the reaction SiH3OCH3* → CH3O* + SiH3* on Si-terminated NbSi2(10-12) was studied in r²SCAN+rVV10//rev-vdW-DF2 (remark: the same calculation in rev-vdW-DF2 missed its lab check; the barrier may be too low, as DFT didn't follow the whole path), where its activation barrier relative to the adsorbed reactant equals 0.27 eV and its energy of the activated complex relative to the reactant in the gas phase equals -1.00 eV.